DFT results

With HSEsol, we obtain for the (101) face of GeMo4Si2V (I4/mcm, tetragonal) (4.3 Å thick) (remark: doubtful: it includes the strain energy of another functional's geometry) a γ_surf of 2.3 J/m2. With GGA-PBEsol, we obtain for neutral interstitial C in intermetallic Co2PdNi (P-6m2, hexagonal) (36-atom supercell) a N(E) within ~0.4 eV of E_F of 1.136 states/eV per atom, an electron spin polarization in an energy window around E_F of -64.05 % and a max. atomic spin moment m_s of 1.826 Bohr magnetons.